Computed values

| Compound | Theory | Energy referenced to the starting point [eV] |
|---|---|---|
| Si: silicon with 1 As and 1 B added, and 1 Si removed, in charge state +1, structure 77aed7 | PBEsol | -0.26 |